{"compound": "clean Ru(0001) surface", "system": "H2 adsorbed, 1.01 nm² of surface per supercell", "method": "rev-vdW-DF2//r2SCAN+rVV10", "remark": "this method missed its lab check on desorption; the adsorbed molecule has a nearly broken bond", "molecular adsorption energy (negative if bound) [eV]": -0.51}
{"compound": "amorphous SiO2 with 4.1 OH per nm²", "system": "bis(ethylcyclopentadienyl)ruthenium adsorbed on a full inhibitor layer of 1,2,4-triazole (bound by triazole + OH* → C2H2N3* + H2O; 3.4 per nm²), less one molecule per cell,, 1.45 nm² cell", "method": "optB88-vdW//r2SCAN+rVV10", "remark": "not checked against measurements; one patch of a glass that a learned potential made; the slab has a lower form", "molecular adsorption energy (negative if bound) [eV]": -1.18}
{"compound": "clean W(110) surface", "system": "tetrakis(dimethylamido)hafnium adsorbed on a full inhibitor layer of 1,2-ethanedithiol (bound by ethanedithiol → C2H4* + 2 S* + H2; 2.0 per nm²), 1.48 nm² of surface per supercell", "method": "r2SCAN+rVV10", "remark": "not checked against measurements; the inhibitors move aside, over an unknown barrier", "molecular adsorption energy (negative if bound) [eV]": -1.09}
{"compound": "amorphous Si3N4 with 4.3 NH2 and 4.3 NH per nm²", "system": "p-toluidine adsorbed, 1.16 nm² cell", "method": "optB88-vdW//r2SCAN+rVV10", "remark": "not checked against measurements; one patch of a glass that a learned potential made; the slab has a lower form", "molecular adsorption energy (negative if bound) [eV]": -0.99}
{"compound": "bare TiN(100) slab", "system": "RuO4 adsorbed on a full inhibitor layer of butanal (bound by butanal → C4H7O* + ½ H2; 5.6 per nm²), 1.78 nm² of surface per supercell", "method": "rev-vdW-DF2//r2SCAN+rVV10", "remark": "not checked against measurements; the adsorbed precursor is ionized, so this holds only at about one per cell", "molecular adsorption energy (negative if bound) [eV]": -0.85}
{"compound": "amorphous Al2O3 with 7.2 OH per nm²", "system": "bis(tert-butylimido)bis(dimethylamido)molybdenum adsorbed on a full inhibitor layer of acetylacetone (enol) (bound by Hacac + OH* → C5H7O2* + H2O; 3.6 per nm²), 1.11 nm² cell", "method": "optB88-vdW//r2SCAN+rVV10", "remark": "not checked against measurements; crowded by its periodic images; one patch of a glass that a learned potential made; the slab has a lower form", "molecular adsorption energy (negative if bound) [eV]": -1.18}